Simulation summary

wurtzite AlN (space group P63mc), Cr on Al's site, charge +2, spin 1/2, about Cs symmetry, nucleus: N with 1 Cr at 1.81 Å and 3 Al at 1.97 to 1.98 Å, 1.81 Å from the atom with the most spin by DD-PBE0 on HSE06 geometries → ¹⁴N Fermi contact hyperfine constant -4.37 MHz, ¹⁴N anisotropic hyperfine constant b (A∥ = a + 2b) 2.84 MHz, CQ(¹⁴N) -1.04 MHz, Voronoi spin population of the atom -0.015 electrons